First-principles data

## GaTi2TaO8 [P2/m, no. 10]
r2SCANh results
net spin moment: 0.00 Bohr magnetons per atom

## Al3O4(OH) [C2, no. 5]
r2SCAN results
formation enthalpy: -2.91 eV/atom

## RePdP2 [Pnma, no. 62]
r2SCAN+rVV10 results
mean atomic volume: 15.6 A^3/atom

## SrCoPdP2 [C2/m, no. 12]
r2SCAN results
mean atomic volume: 16.8 A^3/atom

## LaHfO [P4/nmm]
r2SCAN results
net spin moment: 0.00 Bohr magnetons per atom

## MgMn7H6 [Fm-3m, no. 225]
r2SCAN results
formation enthalpy: 0.00 eV/atom

## Ca3ZnCoO6 [C2/c, no. 15]
r2SCAN+U results
bulk elastic modulus: 122 GPa

## In2SiS5 [P2_1/c, no. 14]
r2SCAN+rVV10 results
formation enthalpy: -0.70 eV/atom